{"formula": "rhombohedral Zn(OH)2·H2O(0001)", "sg": "R3", "xc": "r2SCAN", "remark": "perhaps lowered by a distortion", "surface energy σ [J m-2]": 0.36}
{"formula": "orthorhombic NaCu2VO4", "sg": "Pmn2_1", "case": "temperature: 300", "xc": "Boltzmann equation in r2SCAN+U", "mean phonon Γ/ω at 300 K (r2SCAN+U BTE) [%]": 9.07}
{"formula": "tetragonal Sr3V2MoO9", "sg": "P4/mmm", "xc": "r2SCAN", "theoretical density [g/cm^3]": 5.68, "energy relative to competing phases [meV atom⁻¹]": 15, "energy of cohesion [eV/atom]": 5.98, "electronic density of states at the Fermi level N(EF) [per eV per atom]": 0.27}
{"formula": "monoclinic GaSb3O6(001)", "sg": "P2_1", "xc": "r2SCAN+rVV10", "ionization potential (IP) [eV]": 5.56}
{"formula": "CaBeGe", "sg": "P63/mmc", "xc": "r2SCAN", "atomic volume [A^3/atom]": 19.3}
{"formula": "tetragonal YRuGeH", "sg": "P4/nmm", "xc": "r2SCAN", "modulus of rigidity (G) [GPa]": 68, "E-modulus [GPa]": 168}
{"formula": "orthorhombic CsMn3AuTe4", "sg": "Ima2", "case": "temperature: 300", "xc": "Boltzmann equation in r2SCAN+rVV10", "average phonon linewidth-to-frequency ratio at 300 K from the Boltzmann transport equation with r2SCAN [%]": 14.84}
{"formula": "BaPb2Si3O9", "sg": "C2/c", "case": "(10-1) surface", "xc": "r2SCAN", "surface energy σ [J m-2]": 0.42}